formula  symmetry  theory  average volume per atom [A^3/atom]
EuCu2Ga2  P4/nmm, no. 129  PBEsol  17.3
Sr2PtAl  R3m, no. 160  PBEsol  32.8